Simulation summary

Crystal, Space group, Method, Density [g/cm³], Energy above competing phases [meV/atom], Cohesive energy [eV/atom], States at Fermi level [per eV per atom]
Sc2NiGe, P21/m, r2SCAN+rVV10, 5.15, 166, 4.97, 0.67